First-principles data

compound & system & functional & remark & E(+1/0) − E$_V$, with E$_V$ of GaAs [eV] & E(0/-1) − E$_V$, with E$_V$ of GaAs [eV] \\
\hline
a Ga dangling bond (backed by two As and one O) near the interface of Al2O3 on Ga-terminated GaAs(001) & 0.7 Å into the GaAs from interface 1, the upper cation-terminated (001) face of GaAs against Al2O3 & HSE & one site in one model; a metastable level; this method failed its lab check on Si and SiC & 1.15 & 1.12 \\